DFT results

Crystal; Symmetry; Method; E_form [eV atom⁻¹]
CH7CuN9; C2/c; r2SCAN+rVV10; 0.00
rubidium barium rhodium oxide (Rb3Ba2RhO6); C2/m; r²SCAN; -1.71
intermetallic Yb2CoIr3; R-3m; r²SCAN; -0.61
scandium zirconium phosphide (ScZrP2); P4/mmm; r²SCAN; -1.63
rubidium thorium bromide (Rb3ThBr7); Cm; r2SCAN+rVV10; -1.98
intermetallic Zr8Co2IrCu; C222; r²SCAN; -0.28
TiTaMnRu; F-43m; r²SCAN; -0.43
intermetallic Sr4RhBi; C2/c; r²SCAN; -0.54
cesium silver scandium iodide (Cs2AgScI6); Fm-3m; r2SCAN+rVV10; -1.36
Ca5Mn8O13; R3m; r2SCAN+U; -2.45
scandium gallium germanide (ScGaGe2); P4/mmm; r²SCAN; -0.34
YBrCl2; C2/m; r2SCAN+rVV10; -2.50
Li2NaAsBr6; R3; r2SCAN+rVV10; -1.20
Ca4N2HBr; R-3m; r²SCAN; -1.29
intermetallic TaWCrMn; F-43m; r²SCAN; 0.05
Zr5Ru4Pd; P4/mmm; r²SCAN; -0.68